Relaxed structures from a DFT study of interstitial H near the interface of Al2O3 on Al0.25Ga0.75N(0001)

They can include metastable forms and reference structures, such as a clean host or a free molecule. Learned potentials proposed many of the starting structures, and made any amorphous part.

A periodic cell (Al71Ga56H5N75O79, charge -1), relaxed in r2SCAN:
286
Lattice="11.4785 0 0 -0.4415 11.47 0 -0.3357 -0.4538 23.5157" pbc="T T T"
N 5.598 3.183 0.009
N 0.815 10.091 0.046
N 2.557 3.987 0.085
N 10.979 4.796 0.129
N 7.881 5.499 0.062
N 0.373 1.683 0.186
N 8.756 2.399 0.159
N 4.725 6.296 0.191
N 6.932 8.598 0.17
N 3.966 9.338 0.236
N 6.553 0.17 0.302
N 1.758 7.082 0.261
N 10.062 7.847 0.317
N 9.126 10.923 0.319
Al 5.193 1.458 0.719
Ga 2.189 2.178 0.727
Ga 7.388 3.726 0.702
Ga 10.504 3.005 0.77
Ga 4.336 4.473 0.764
Ga 1.254 5.256 0.806
Ga 9.599 6.008 0.828
Ga 6.56 6.766 0.779
Al 3.502 7.58 0.84
Ga 2.575 10.626 0.756
Ga 10.971 11.341 0.806
Al 8.3 0.72 0.883
Ga 0.375 8.353 0.853
Ga 8.681 9.093 0.899
Al 5.681 9.842 0.855
N 5.18 1.395 2.653
N 2.165 2.169 2.691
N 10.529 2.97 2.711
N 7.406 3.727 2.682
N 4.326 4.489 2.711
N 6.532 6.799 2.727
N 3.408 7.563 2.721
N 5.67 9.895 2.736
N 2.562 10.674 2.708
N 10.956 11.371 2.744
N 8.246 0.684 2.755
N 1.257 5.305 2.751
N 9.624 6.016 2.769
N 0.407 8.306 2.788
N 8.733 9.091 2.81
Al 6.51 0.184 3.337
Al 3.454 0.933 3.333
Ga 5.647 3.195 3.321
Ga 2.56 3.974 3.347
Ga 3.878 9.366 3.347
Ga 0.377 1.696 3.36
Ga 8.745 2.475 3.359
Ga 10.965 4.747 3.386
Ga 7.84 5.505 3.364
Ga 4.761 6.284 3.351
Al 1.696 7.046 3.375
Ga 10.08 7.81 3.388
Ga 6.96 8.58 3.405
Ga 0.818 10.117 3.395
Ga 9.171 10.891 3.394
N 6.525 0.175 5.235
N 3.413 0.892 5.247
N 0.319 1.719 5.315
N 8.789 2.474 5.314
N 5.651 3.211 5.276
N 2.553 3.973 5.295
N 10.935 4.702 5.343
N 7.814 5.543 5.315
N 4.802 6.313 5.308
N 1.673 7.034 5.27
N 10.041 7.838 5.335
N 3.845 9.384 5.296
N 0.835 10.125 5.34
N 9.176 10.833 5.345
N 6.994 8.558 5.355
Ga 8.289 0.677 5.923
Ga 5.182 1.427 5.901
Ga 2.106 2.189 5.944
Al 10.509 2.954 5.946
Ga 7.419 3.73 5.919
Ga 4.326 4.505 5.892
Ga 9.612 6.023 5.92
Al 6.533 6.804 5.911
Ga 3.435 7.578 5.92
Ga 0.355 8.325 5.937
Al 8.739 9.082 5.93
Ga 5.637 9.865 5.914
Al 2.559 10.629 5.921
Ga -0.084 -0.086 5.958
Ga 1.231 5.252 5.951
N 4.271 4.492 7.837
N 6.53 6.802 7.801
N 8.753 9.092 7.826
N 2.574 10.602 7.822
N -0.053 -0.055 7.919
N 8.284 0.701 7.883
N 5.163 1.444 7.855
N 2.06 2.224 7.928
N 10.495 2.897 7.858
N 7.437 3.695 7.876
N 1.256 5.221 7.929
N 9.62 6.008 7.864
N 3.436 7.621 7.878
N 0.351 8.313 7.888
N 5.584 9.871 7.866
Ga 5.627 3.233 8.444
Ga 4.757 6.292 8.421
Ga 6.962 8.613 8.435
Ga 6.503 0.188 8.497
Ga 3.399 0.915 8.505
Al 0.33 1.685 8.533
Al 8.745 2.442 8.457
Al 2.573 3.966 8.478
Ga 10.91 4.714 8.498
Ga 7.843 5.52 8.465
Ga 1.679 7.048 8.508
Ga 10.061 7.788 8.504
Al 3.857 9.375 8.473
Ga 0.814 10.092 8.531
Ga 9.196 10.88 8.487
N 8.763 2.459 10.345
N 5.594 3.267 10.391
N 2.65 3.974 10.396
N 7.81 5.531 10.419
N 4.762 6.267 10.352
N 6.933 8.687 10.376
N 3.853 9.412 10.38
N 9.214 10.873 10.435
N 6.459 0.196 10.465
N 3.372 0.88 10.483
N 0.296 1.678 10.489
N 10.868 4.686 10.475
N 1.687 7.022 10.494
N 10.061 7.754 10.458
N 0.859 10.043 10.504
Ga 7.397 3.713 10.912
Ga 1.224 5.191 10.879
Ga 6.502 6.857 10.948
Ga 8.28 0.67 11.046
Ga 5.124 1.505 11.029
Ga 2.083 2.216 11.036
Al 10.444 2.923 11.021
Al 4.369 4.553 11
Ga 3.486 7.591 10.97
Ga 8.744 9.1 10.981
Al 5.597 9.9 10.979
Ga 0.338 8.257 11.144
Al 2.551 10.601 11.119
Ga -0.064 -0.192 11.163
Ga 9.539 6.001 11.17
H 8.313 0.664 12.577
O 1.128 4.968 12.721
O 6.577 7.315 12.729
O 5.352 9.884 12.729
O 7.312 3.377 12.758
O 4.685 4.731 12.793
O 3.853 7.477 12.787
O 9.039 8.956 12.815
O 4.735 2.006 12.869
O 10.387 2.966 12.857
O 2.594 10.826 12.939
O 1.879 2.39 12.974
O 8.974 6.098 13.017
O -0.254 10.679 12.968
O 0.219 7.877 13.067
Al 8.136 7.641 13.541
Al 5.672 3.376 13.638
Al 0.523 3.499 13.593
Al 8.742 2.864 13.727
Al 5.314 8.264 13.686
Al 3.958 6.035 13.805
Al 0.815 6.362 13.77
Al 4.184 10.694 13.81
Al 10.546 9.181 13.918
Al 3.314 2.131 13.988
Al 1.099 11.173 14.169
O 8.606 1.274 14.563
O -0.395 5.432 14.635
O 2.38 6.141 14.662
O 5.477 0.389 14.834
Al 9.307 5.708 14.791
O 6.937 8.546 14.756
O 0.312 0.854 14.901
O 4.125 3.442 14.928
O 5.079 6.755 14.926
O 4.236 9.283 14.859
O 9.545 7.611 14.988
O 3.001 0.75 15.095
O 6.667 2.907 15.097
O 9.019 3.945 15.055
O 0.739 9.702 15.143
O 9.438 10.181 15.099
Al 10.069 0.434 15.167
O 0.814 3.381 15.335
Al 6.991 1.088 15.418
O 7.499 5.832 15.559
Al 7.969 9.539 15.836
Al 6.487 7.222 16.008
Al 7.485 4.121 16.188
Al -0.138 4.758 16.313
Al 4.468 0.739 16.379
Al 0.389 1.952 16.36
Al 2.341 6.323 16.428
O 7.237 11.022 16.393
Al 4.013 8.999 16.543
O 10.206 1.304 16.683
Al 4.312 3.794 16.656
O 2.496 8.077 16.714
O 9.733 5.706 16.821
Al 0.984 9.114 16.765
Al 9.62 7.488 16.889
O 6.105 1.342 17.04
O 0.75 6.091 16.952
O 7.961 8.182 16.99
O 5.296 7.931 17.221
O 5.911 4.368 17.253
O 3.257 5.091 17.312
O 10.804 8.768 17.284
O 3.933 10.631 17.288
H 2.302 1.434 17.424
O 3.746 2.212 17.351
O -0.189 3.372 17.503
O 1.405 1.071 17.634
O 8.489 3.703 17.671
Al 7.151 0.305 17.925
Al 9.605 2.377 17.936
O 1.583 9.769 18.361
Al 9.092 5.265 18.54
O 8.489 1.109 18.65
O 9.72 7.147 18.863
Al 5.076 7.572 18.948
Al 10.259 9.169 18.971
Al 1.518 -0.145 19.084
Al 5.966 4.586 19.056
O 5.883 10.716 19.075
O -0.632 10.905 19.127
Al 3.556 2.299 19.198
O 2.158 3.506 19.209
Al 2.924 5.218 19.226
O 3.742 8.707 19.25
O 8.677 10.028 19.189
Al 4.06 10.542 19.19
Al 0.285 3.388 19.313
O 4.672 5.898 19.291
O 3.315 0.506 19.381
O 10.629 2.02 19.417
O 10.671 4.855 19.41
O 1.699 6.543 19.377
Al 9.854 0.37 19.547
Al 1.95 8.343 19.531
O 5.014 3.186 19.626
O 7.575 5.158 19.576
Al -0.179 6.568 19.67
Al 7.101 9.617 19.713
O 6.506 8.018 19.791
O 0.128 8.414 19.939
O 1.568 -0.361 20.994
O 3.087 5.005 21.137
O 3.956 10.537 21.14
O 0.552 3.557 21.181
O 9.342 0.524 21.277
O 6.784 1.953 21.251
O 3.412 2.183 21.262
O 2.054 8.584 21.339
O 10.81 6.269 21.429
Al 5.364 2.88 21.527
O 8.973 3.767 21.456
O 5.848 4.711 21.453
Al 7.637 5.071 21.543
O 7.234 9.694 21.48
Al 3.153 0.348 21.572
O 8.032 6.864 21.595
O 4.826 7.561 21.567
O 10.023 9.193 21.589
Al 0.471 9.501 21.632
Al 2.242 3.553 21.735
Al 8.399 2.032 21.793
Al 10.614 4.466 21.764
Al 6.633 8.003 21.754
Al 4.487 5.815 21.85
Al 3.677 8.922 21.896
Al 9.644 7.458 22.012
Al 8.757 10.395 22.023
H 0.022 1.205 22.679
H 6.26 -0.297 22.793
H 1.384 6.652 22.756
N 3.174 0.443 23.5

A periodic cell (Al71Ga56H5N75O79, charge +1), relaxed in r2SCAN:
286
Lattice="11.4785 0 0 -0.4415 11.47 0 -0.3357 -0.4538 23.5157" pbc="T T T"
N 5.57 3.177 0.028
N 3.477 0.892 0.058
N 8.717 2.398 0.144
N 2.524 4 0.121
N 10.945 4.8 0.112
N 7.84 5.498 0.062
N 0.798 10.096 0.055
N 0.349 1.687 0.199
N 4.707 6.291 0.208
N 6.915 8.599 0.184
N 6.53 0.164 0.328
N 1.732 7.082 0.281
N 10.039 7.848 0.318
N 3.938 9.321 0.301
N 9.111 10.92 0.321
Al 5.175 1.463 0.749
Ga 7.346 3.721 0.688
Ga 2.163 2.193 0.751
Ga 10.466 3.011 0.751
Ga 4.317 4.464 0.773
Ga 1.214 5.256 0.811
Ga 9.567 6.004 0.812
Ga 6.537 6.765 0.787
Ga 2.55 10.621 0.793
Ga 10.95 11.344 0.81
Al 8.281 0.72 0.883
Al 3.479 7.561 0.872
Ga 0.35 8.354 0.854
Ga 8.664 9.093 0.902
Al 5.665 9.838 0.883
N 5.166 1.396 2.681
N 2.144 2.173 2.712
N 10.507 2.972 2.702
N 7.39 3.727 2.682
N 4.309 4.489 2.727
N 6.517 6.8 2.737
N 3.391 7.555 2.749
N 2.544 10.67 2.738
N 10.943 11.373 2.749
N 8.236 0.684 2.759
N 1.232 5.305 2.759
N 9.606 6.016 2.761
N 0.388 8.309 2.792
N 8.719 9.092 2.815
N 5.656 9.894 2.76
Al 6.5 0.186 3.349
Al 3.437 0.936 3.348
Ga 5.634 3.197 3.328
Ga 0.354 1.7 3.36
Ga 8.728 2.477 3.355
Ga 2.541 3.98 3.352
Ga 10.943 4.747 3.382
Ga 7.827 5.502 3.359
Ga 4.749 6.281 3.361
Al 1.673 7.045 3.383
Ga 10.063 7.808 3.385
Ga 6.949 8.579 3.413
Ga 3.864 9.362 3.36
Ga 0.798 10.116 3.406
Ga 9.157 10.893 3.395
N 6.518 0.181 5.246
N 3.401 0.899 5.26
N 0.307 1.723 5.315
N 8.78 2.478 5.311
N 5.642 3.216 5.281
N 2.54 3.979 5.301
N 10.924 4.706 5.34
N 7.808 5.544 5.31
N 4.793 6.314 5.314
N 1.659 7.036 5.278
N 10.031 7.839 5.333
N 3.836 9.388 5.307
N 0.821 10.127 5.347
N 9.168 10.84 5.345
N 6.986 8.562 5.361
Ga 8.283 0.682 5.926
Ga 5.173 1.432 5.905
Ga 2.094 2.194 5.947
Al 10.499 2.959 5.948
Ga 7.413 3.734 5.918
Ga 4.317 4.507 5.894
Ga 9.603 6.026 5.919
Al 6.528 6.805 5.91
Ga 3.425 7.58 5.918
Ga 0.343 8.327 5.94
Al 8.733 9.087 5.931
Ga 5.63 9.869 5.918
Al 2.547 10.634 5.928
Ga 11.384 -0.081 5.962
Ga 1.218 5.256 5.952
N 4.27 4.496 7.834
N 6.535 6.806 7.797
N 8.755 9.1 7.826
N 2.566 10.609 7.827
N -0.06 -0.05 7.92
N 8.286 0.708 7.884
N 5.16 1.449 7.855
N 2.057 2.231 7.925
N 10.496 2.906 7.858
N 7.439 3.699 7.87
N 1.251 5.227 7.928
N 9.618 6.013 7.862
N 3.432 7.624 7.87
N 0.348 8.317 7.888
N 5.585 9.877 7.867
Ga 5.63 3.239 8.44
Ga 4.759 6.3 8.411
Ga 6.965 8.616 8.432
Ga 6.503 0.197 8.496
Ga 3.395 0.925 8.506
Al 0.328 1.691 8.536
Al 8.748 2.45 8.464
Al 2.573 3.973 8.477
Ga 10.907 4.72 8.501
Ga 7.842 5.521 8.464
Ga 1.679 7.053 8.504
Ga 10.057 7.793 8.502
Al 3.854 9.379 8.468
Ga 0.807 10.097 8.532
Ga 9.193 10.886 8.497
N 4.77 6.281 10.331
N 8.776 2.468 10.351
N 5.607 3.276 10.38
N 2.655 3.985 10.39
N 7.816 5.532 10.414
N 6.944 8.691 10.367
N 3.855 9.417 10.368
N 9.212 10.886 10.446
N 6.462 0.21 10.461
N 3.368 0.895 10.48
N 0.301 1.685 10.487
N 10.878 4.696 10.475
N 1.694 7.031 10.483
N 10.063 7.76 10.451
N 0.851 10.049 10.501
Ga 7.408 3.716 10.922
Ga 1.235 5.202 10.886
Ga 6.508 6.86 10.944
Ga 5.124 1.52 11.022
Ga 2.081 2.235 11.047
Al 10.458 2.932 11.04
Al 4.385 4.567 10.984
Ga 3.496 7.597 10.966
Ga 8.749 9.108 10.989
Al 5.604 9.906 10.959
Ga 8.279 0.687 11.063
Ga 0.34 8.259 11.132
Al 2.554 10.605 11.104
Ga -0.061 -0.176 11.169
Ga 9.544 6.006 11.161
H 8.31 0.705 12.599
O 4.743 4.769 12.75
O 1.15 4.995 12.721
O 6.613 7.314 12.72
O 5.378 9.887 12.703
O 7.343 3.37 12.766
O 3.88 7.467 12.773
O 9.069 8.963 12.818
O 4.735 2.039 12.85
O 10.408 2.973 12.871
O 2.609 10.803 12.91
O 1.858 2.435 12.972
O 9.016 6.1 13
O 0.227 7.886 13.046
O -0.239 10.745 12.981
Al 8.172 7.638 13.544
Al 5.699 3.396 13.626
Al 8.773 2.837 13.744
Al 0.51 3.562 13.662
Al 5.346 8.266 13.658
Al 3.978 6.025 13.805
Al 0.82 6.378 13.774
Al 4.206 10.712 13.771
Al 10.579 9.214 13.913
Al 3.307 2.212 13.96
Al 1.146 11.184 14.17
O 8.687 1.273 14.637
O -0.372 5.365 14.612
O 2.388 6.173 14.658
O 6.968 8.545 14.747
O 5.528 0.384 14.792
O 4.14 3.569 14.842
Al 9.322 5.691 14.782
O 4.257 9.285 14.804
O 5.083 6.778 14.935
O 3.063 0.77 15.001
O 9.578 7.587 14.993
O 0.436 0.806 15.058
O 6.666 2.889 15.11
O 9.029 3.936 15.06
O 0.77 9.662 15.097
O 9.485 10.186 15.113
Al 10.17 0.441 15.264
Al 7.034 1.063 15.424
O 0.855 3.359 15.4
O 7.514 5.827 15.513
Al 8.013 9.526 15.83
Al 6.521 7.218 16.003
Al 7.499 4.122 16.187
Al 4.468 0.825 16.273
Al -0.136 4.733 16.333
Al 2.321 6.317 16.427
Al 4.031 8.906 16.444
O 7.261 10.99 16.402
Al 0.566 1.925 16.552
Al 4.351 3.887 16.585
O 2.496 8.076 16.73
Al 0.952 9.082 16.725
O 10.324 1.257 16.798
O 9.726 5.686 16.841
O 0.713 6.134 16.913
Al 9.635 7.466 16.903
O 6.093 1.262 17.033
O 7.973 8.158 16.984
O 3.812 2.295 17.135
O 3.761 10.62 17.142
O 5.931 4.425 17.241
O 5.309 7.95 17.222
O 3.263 5.121 17.299
O 10.796 8.78 17.285
H 2.839 10.492 17.547
O -0.206 3.398 17.55
O 8.484 3.686 17.673
Al 7.17 0.279 17.924
Al 9.617 2.377 17.949
O 1.535 1.316 18.004
O 1.603 9.867 18.269
O 8.478 1.107 18.648
Al 9.073 5.234 18.561
Al 3.299 2.232 18.83
O 9.74 7.159 18.879
Al 5.054 7.595 18.947
Al 10.265 9.181 18.975
Al 1.505 -0.069 19.117
Al 5.891 4.556 19.065
O 5.901 10.678 19.073
O 2.11 3.584 19.213
O 8.679 10.025 19.159
O -0.628 10.901 19.2
Al 0.278 3.365 19.337
Al 2.929 5.214 19.25
O 4.641 5.933 19.304
O 3.757 8.804 19.285
O 3.476 0.483 19.433
O 1.715 6.577 19.359
O 10.564 2.051 19.479
O 4.792 3.194 19.54
O 10.648 4.853 19.481
Al 1.969 8.375 19.528
Al 4.186 10.585 19.522
Al 9.846 0.384 19.554
O 7.53 5.132 19.574
Al -0.165 6.579 19.678
Al 7.136 9.568 19.701
O 6.488 7.997 19.802
O 0.167 8.457 19.916
O 1.61 -0.338 21.011
O 6.702 1.971 21.21
O 0.537 3.53 21.215
O 3.042 5.031 21.176
O 9.286 0.518 21.278
O 2.061 8.607 21.347
O 4.003 10.546 21.329
O 3.382 2.186 21.411
Al 5.227 2.849 21.431
O 5.791 4.679 21.413
O 10.829 6.298 21.445
O 8.928 3.765 21.463
Al 7.588 5.049 21.52
O 7.239 9.669 21.471
O 8.016 6.846 21.601
O 4.811 7.562 21.6
O 10.023 9.192 21.584
Al 0.471 9.521 21.627
Al 3.153 0.393 21.654
Al 10.587 4.469 21.718
Al 8.325 2.031 21.764
Al 2.226 3.554 21.758
Al 6.621 7.991 21.765
Al 4.462 5.807 21.861
Al 9.629 7.456 22.01
Al 3.659 8.895 21.981
Al 8.746 10.392 22.023
H 0.01 1.218 22.693
H 6.221 -0.305 22.819
H 1.365 6.645 22.776

A periodic cell (Al71Ga56H5N75O79, charge +1), relaxed in r2SCAN:
286
Lattice="11.4785 0 0 -0.4415 11.47 0 -0.3357 -0.4538 23.5157" pbc="T T T"
N 3.502 0.912 0.001
N 5.598 3.198 0.035
N 2.556 4.005 0.106
N 10.978 4.806 0.135
N 7.88 5.509 0.083
N 0.817 10.111 0.061
N 0.371 1.696 0.205
N 8.754 2.411 0.174
N 4.726 6.309 0.203
N 6.934 8.607 0.191
N 3.961 9.352 0.247
N 6.551 0.181 0.316
N 1.753 7.096 0.275
N 10.064 7.858 0.332
N 9.128 10.934 0.338
Al 5.188 1.47 0.726
Ga 2.191 2.193 0.732
Ga 7.382 3.735 0.705
Ga 10.5 3.018 0.775
Ga 4.337 4.487 0.772
Ga 1.25 5.269 0.811
Ga 9.6 6.019 0.83
Ga 6.558 6.775 0.786
Al 3.502 7.594 0.846
Ga 2.576 10.643 0.76
Ga 10.97 11.351 0.816
Al 8.299 0.73 0.893
Ga 0.376 8.372 0.856
Ga 8.682 9.103 0.906
Al 5.678 9.852 0.862
N 5.175 1.406 2.667
N 2.159 2.18 2.702
N 10.524 2.981 2.721
N 7.403 3.736 2.694
N 4.322 4.501 2.726
N 6.529 6.808 2.739
N 3.405 7.573 2.732
N 5.665 9.904 2.747
N 2.559 10.683 2.719
N 8.244 0.693 2.769
N 1.252 5.314 2.76
N 9.622 6.024 2.777
N 0.403 8.318 2.797
N 8.73 9.099 2.822
N 10.954 11.382 2.757
Al 6.504 0.194 3.344
Al 3.448 0.943 3.34
Ga 5.642 3.203 3.325
Ga 0.372 1.706 3.364
Ga 8.74 2.484 3.362
Ga 2.555 3.985 3.35
Ga 10.961 4.758 3.389
Ga 7.838 5.514 3.364
Ga 4.756 6.296 3.355
Al 1.691 7.057 3.379
Ga 10.077 7.819 3.388
Ga 6.954 8.59 3.408
Ga 3.874 9.377 3.35
Ga 0.816 10.127 3.401
Ga 9.168 10.9 3.399
N 6.514 0.185 5.245
N 3.404 0.903 5.256
N 0.312 1.727 5.321
N 8.78 2.483 5.32
N 5.641 3.22 5.282
N 2.542 3.981 5.302
N 10.928 4.712 5.347
N 7.808 5.551 5.317
N 4.79 6.321 5.313
N 1.665 7.043 5.278
N 10.035 7.845 5.337
N 3.837 9.395 5.302
N 0.827 10.133 5.347
N 6.983 8.568 5.36
N 9.169 10.845 5.352
Ga 8.278 0.686 5.924
Ga 5.171 1.436 5.907
Ga 2.098 2.196 5.949
Al 10.502 2.963 5.949
Ga 7.41 3.739 5.92
Ga 4.317 4.513 5.894
Ga 9.604 6.032 5.919
Al 6.525 6.811 5.911
Ga 3.427 7.59 5.921
Ga 0.346 8.333 5.938
Al 8.729 9.089 5.928
Ga 5.627 9.875 5.921
Al 2.551 10.639 5.929
Ga 11.388 -0.078 5.962
Ga 1.222 5.262 5.952
N 4.261 4.497 7.837
N 6.52 6.807 7.801
N 8.739 9.093 7.824
N 2.564 10.613 7.833
N -0.065 -0.052 7.924
N 8.271 0.708 7.885
N 5.149 1.45 7.861
N 2.051 2.227 7.93
N 10.488 2.905 7.862
N 7.425 3.701 7.875
N 1.244 5.229 7.93
N 9.608 6.014 7.862
N 3.425 7.632 7.878
N 0.341 8.321 7.89
N 5.571 9.879 7.875
Ga 5.615 3.238 8.447
Ga 4.744 6.301 8.416
Ga 6.949 8.617 8.436
Ga 6.488 0.197 8.506
Ga 3.388 0.925 8.521
Al 0.321 1.69 8.537
Al 8.735 2.45 8.459
Al 2.562 3.971 8.478
Ga 10.897 4.722 8.497
Ga 7.831 5.524 8.463
Ga 1.67 7.057 8.505
Ga 10.049 7.795 8.5
Al 3.843 9.385 8.488
Ga 0.808 10.098 8.534
Ga 9.179 10.88 8.48
N 8.752 2.465 10.346
N 4.741 6.276 10.339
N 5.579 3.269 10.392
N 2.633 3.978 10.39
N 7.795 5.533 10.414
N 6.912 8.688 10.375
N 3.831 9.425 10.402
N 9.184 10.867 10.422
N 6.435 0.207 10.476
N 3.354 0.895 10.505
N 0.284 1.677 10.493
N 10.858 4.694 10.47
N 1.676 7.032 10.483
N 10.047 7.757 10.45
N 0.854 10.05 10.51
Ga 7.383 3.715 10.916
Ga 1.215 5.203 10.874
Ga 6.48 6.855 10.942
Ga 8.264 0.677 11.048
Al 10.434 2.929 11.025
Al 4.355 4.561 10.989
Ga 3.474 7.595 10.983
Ga 8.721 9.094 10.985
Al 5.584 9.905 10.989
Ga -0.098 -0.198 11.128
Ga 5.104 1.521 11.056
Ga 2.065 2.233 11.066
Ga 0.322 8.258 11.138
Al 2.538 10.622 11.147
Ga 9.525 6.004 11.165
H 8.32 0.649 12.576
O 1.147 4.986 12.705
O 6.542 7.289 12.722
O 5.338 9.89 12.74
O 7.296 3.361 12.755
O 4.692 4.744 12.762
O 3.835 7.472 12.797
O 8.989 8.904 12.808
O 4.687 2.021 12.911
O 10.372 2.98 12.851
O -0.33 10.607 12.912
O 1.853 2.425 12.992
O 8.976 6.069 13.005
O 0.199 7.849 13.04
O 2.567 10.897 13.021
Al 8.096 7.584 13.542
Al 5.663 3.398 13.642
Al 0.477 3.565 13.63
Al 8.734 2.853 13.72
Al 5.299 8.247 13.705
Al 3.953 6.013 13.812
Al 0.82 6.359 13.772
Al 4.207 10.692 13.844
Al 10.477 9.097 13.923
Al 3.268 2.241 14.038
Al 0.963 11.075 14.077
O 8.592 1.262 14.548
O -0.38 5.342 14.588
O 2.375 6.149 14.659
Al 9.322 5.681 14.791
O 6.933 8.518 14.751
O 5.425 0.429 14.885
O 0.317 0.818 14.867
O 4.106 3.575 14.907
O 5.071 6.74 14.936
O 4.252 9.289 14.885
O 9.593 7.591 14.969
O 6.632 2.919 15.112
O 9.008 3.923 15.051
O 0.721 9.649 15.106
O 9.427 10.169 15.078
Al 10.065 0.427 15.164
O 2.97 0.888 15.302
O 0.843 3.347 15.35
Al 7.002 1.093 15.427
O 7.516 5.837 15.506
Al 7.971 9.513 15.827
Al 6.489 7.201 16.019
H 2.371 0.961 16.142
Al 7.499 4.129 16.191
Al -0.11 4.739 16.317
Al 0.42 1.922 16.408
Al 2.351 6.355 16.424
O 7.241 10.994 16.381
Al 4.585 0.81 16.51
Al 4.356 3.892 16.644
Al 4.034 9.027 16.58
O 10.199 1.332 16.651
O 2.515 8.102 16.703
Al 0.987 9.109 16.748
O 9.746 5.683 16.792
O 0.739 6.131 16.89
Al 9.646 7.468 16.898
O 7.979 8.151 16.972
O 6.223 1.36 17.079
O 5.311 7.936 17.234
O 3.901 2.313 17.32
O 5.949 4.461 17.258
O 3.269 5.144 17.326
O 10.804 8.777 17.272
O 3.983 10.666 17.323
O 1.486 0.994 17.47
O -0.173 3.378 17.52
O 8.501 3.705 17.681
Al 7.23 0.271 17.941
Al 9.629 2.383 17.94
O 1.589 9.765 18.337
Al 9.106 5.259 18.549
O 8.543 1.102 18.667
O 9.734 7.117 18.839
Al 1.549 -0.079 18.918
Al 10.295 9.213 18.95
Al 5.083 7.589 18.963
Al 3.545 2.321 19.081
Al 5.97 4.603 19.076
O 5.923 10.719 19.097
O -0.599 10.926 19.124
O 2.167 3.529 19.209
Al 2.931 5.24 19.24
O 8.703 10.026 19.209
Al 4.094 10.571 19.229
Al 0.309 3.398 19.323
O 4.676 5.919 19.326
O 3.753 8.733 19.264
O 3.351 0.543 19.385
O 10.664 2.03 19.428
O 10.683 4.854 19.439
O 1.696 6.563 19.364
Al 1.948 8.37 19.528
Al 9.902 0.388 19.576
O 4.989 3.212 19.633
O 7.588 5.157 19.598
Al -0.176 6.582 19.68
Al 7.13 9.612 19.736
O 6.516 8.02 19.813
O 0.121 8.428 19.938
O 1.576 -0.328 20.989
O 0.568 3.561 21.201
O 3.076 5.034 21.158
O 3.967 10.561 21.162
O 9.356 0.54 21.301
O 6.769 1.966 21.275
O 3.43 2.208 21.319
O 2.051 8.602 21.342
O 10.816 6.283 21.443
Al 5.332 2.884 21.516
O 8.975 3.772 21.476
O 5.847 4.721 21.472
Al 7.638 5.076 21.545
O 7.25 9.696 21.503
Al 3.146 0.378 21.554
O 8.04 6.87 21.619
O 4.83 7.582 21.593
O 10.04 9.213 21.622
Al 0.481 9.55 21.62
Al 2.257 3.564 21.746
Al 8.388 2.041 21.801
Al 10.62 4.474 21.753
Al 6.639 8.009 21.768
Al 4.49 5.831 21.851
Al 3.673 8.942 21.899
Al 9.653 7.476 22.022
Al 8.767 10.407 22.038
H 0.024 1.215 22.699
H 6.256 -0.284 22.806
H 1.38 6.667 22.77
